Simulation summary

compound  case  functional  remark  isotropic hyperfine parameter A_iso of ¹⁴N [MHz]  axial part b of the ¹⁴N hyperfine interaction (A∥ = a_iso + 2b) [MHz]
AlN  Ca_Al, charge 0, spin 1/2, about Cs symmetry, nucleus: N with 3 Al at 1.90 to 1.94 Å and 1 Ca at 2.22 Å, with the most spin  r2SCAN on HSE06 geometries  in a test radical the isotropic part was over 25% off the all-electron value  41.3  33.0